Computed values

compound & case & method & remark & total ionisation cross section σ_ion for 10 eV electrons [Å²] & total ionisation cross section σ_ion for 12 eV electrons [Å²] & total ionisation cross section σ_ion for 15 eV electrons [Å²] & total ionisation cross section σ_ion for 20 eV electrons [Å²] & total ionisation cross section σ_ion for 30 eV electrons [Å²] & total ionisation cross section σ_ion for 50 eV electrons [Å²] \\
\hline
gaseous SiFClBr & name: bromochlorofluorosilyl radical & binary-encounter-Bethe (BEB) theory on G0W0 levels//ωB97X-D3(BJ) & not checked against measurements & 0.0363 & 0.290 & 1.61 & 4.18 & 7.73 & 10.5 \\
gaseous HfCl3(NEt2) & name: trichloro(diethylamido)hafnium & binary-encounter-Bethe (BEB) theory on G0W0 levels//ωB97X-D3(BJ) & not checked against measurements & 0.0924 & 0.493 & 3.69 & 10.4 & 19.5 & 26.7 \\
gaseous CrOF & name: fluorooxochromium & binary-encounter-Bethe (BEB) theory on G0W0 levels//ωB97X-D3(BJ) & not checked against measurements & 0.0182 & 0.112 & 0.552 & 1.80 & 3.60 & 5.38 \\
gaseous SeCl(OSiMe3) & name: chloro(trimethylsiloxo)selenium & binary-encounter-Bethe (BEB) theory on G0W0 levels//ωB97X-D3(BJ) & not checked against measurements & 0.259 & 0.898 & 3.18 & 8.41 & 15.5 & 21.0 \\
gaseous Zn(NCO) & name: (isocyanato)zinc & binary-encounter-Bethe (BEB) theory on G0W0 levels//ωB97X-D3(BJ) & not checked against measurements & 0.0792 & 0.482 & 1.21 & 2.68 & 4.92 & 7.04 \\
gaseous IrBr(CO)2 & name: bromodicarbonyliridium & binary-encounter-Bethe (BEB) theory on G0W0 levels//ωB97X-D3(BJ) & not checked against measurements & 0.105 & 1.01 & 3.01 & 6.24 & 11.1 & 15.0 \\
gaseous Sb(CF3) & name: (trifluoromethyl)antimony & binary-encounter-Bethe (BEB) theory on G0W0 levels//ωB97X-D3(BJ) & not checked against measurements & 0.163 & 0.724 & 1.59 & 3.21 & 5.98 & 8.41 \\
gaseous AlCl(NEt2) & name: chloro(diethylamido)aluminium & binary-encounter-Bethe (BEB) theory on G0W0 levels//ωB97X-D3(BJ) & not checked against measurements & 0.489 & 1.17 & 3.57 & 8.41 & 15.1 & 20.2 \\